First-principles data

SbNbBi2I2 in P-6m2 by DFT (LDA) (remark: doubtful: it includes the strain energy of another functional's geometry) => heat of formation 0.01 eV/atom
WPbS2Se2 in P3m1 by r²SCAN+rVV10 (remark: doubtful: it includes the strain energy of another functional's geometry) => heat of formation -0.15 eV/atom
Ga3PSb2 in I-4m2 by WC => heat of formation -0.16 eV/atom
CaCr7O12 in Im-3 by PBE+U => heat of formation -2.28 eV/atom
KCdSb in P63mc by WC (remark: doubtful: it includes the strain energy of another functional's geometry) => heat of formation -0.29 eV/atom
CoNi2RhAl4 in Imma by DFT-PBEsol => heat of formation -0.74 eV/atom
HfZr2TiO8 in R-3m by DFT-r2SCAN (remark: doubtful: it includes the strain energy of another functional's geometry) => heat of formation -3.58 eV/atom
Ca2ScSbO6 in I4/m by DFT-PBEsol => heat of formation -2.78 eV/atom
Ge2BiSb3Te8 in Cm by AM05 (remark: doubtful: it includes the strain energy of another functional's geometry) => heat of formation -0.02 eV/atom
La2VCrO6 in P4/mmm by DFT-PBE => heat of formation -2.80 eV/atom
SrCaF4 in P4/mmm by PET-MAD-S 1.6 (machine-learned potential) => heat of formation -4.26 eV/atom
In2GaPAs2 in Imm2 by PET-OMat-S (machine-learned potential) => heat of formation -0.25 eV/atom
Ti2IrCu in P21/m by PET-OMat-S (machine-learned potential) => heat of formation -0.38 eV/atom
LiSbTe2 in R-3m by PET-OMAD-S (machine-learned potential) => heat of formation -0.44 eV/atom
In2NP in P3m1 by DFT (LDA) => heat of formation -0.10 eV/atom
CaSrTi2O6 in Pmm2 by DFT-r2SCAN (remark: doubtful: it includes the strain energy of another functional's geometry) => heat of formation -3.42 eV/atom
Ru3PtIrSi5 in P4mm by DFT-r2SCAN => heat of formation -0.45 eV/atom
W4Mo3 in I4mm by vdW-DF-cx (remark: doubtful: it includes the strain energy of another functional's geometry) => heat of formation 0.37 eV/atom
CsScF4 in I-4m2 by RPBE (remark: doubtful: it relaxed to a cell whose proportions differ from the given one's by over 8%) => heat of formation -3.42 eV/atom
AgCu2Ga in F-43m by DFT-PBE => heat of formation 0.01 eV/atom
HfTaSi2 in Pmmm by DFT-PBE (remark: doubtful: it includes the strain energy of another functional's geometry) => heat of formation -0.32 eV/atom
BaSrHfZrO6 in P4_2/mmc by DFT (LDA) (remark: doubtful: it includes the strain energy of another functional's geometry) => heat of formation -3.83 eV/atom
LiHg6Cd in P4/mmm by LAK (remark: doubtful: it includes the strain energy of another functional's geometry) => heat of formation 0.28 eV/atom
HfZr2Si3C6 in P31m by SCAN (remark: doubtful: it includes the strain energy of another functional's geometry) => heat of formation -0.14 eV/atom
In4PAs2Sb in R3m by vdW-DF-cx => heat of formation -0.14 eV/atom
Na2PdH4 in I4/mmm by PET-OMat-S (machine-learned potential) => heat of formation -0.28 eV/atom
Al3GaN4 in P3m1 by DFT (LDA) (remark: doubtful: it includes the strain energy of another functional's geometry) => heat of formation -1.70 eV/atom
Ta3V3Ga5 in P6_3/mmc by DFT-PBE => heat of formation -0.12 eV/atom
RhSn in P63/mmc by AM05 => heat of formation -0.48 eV/atom
BaCdSn2O6 in R3 by WC (remark: doubtful: it includes the strain energy of another functional's geometry) => heat of formation -1.83 eV/atom
Cd2MnZnTe4 in Cm by SevenNet-0+D3(BJ) (machine-learned potential) => heat of formation -0.29 eV/atom
Pb2CdWO6 in Imm2 by DFT-r2SCAN => heat of formation -1.73 eV/atom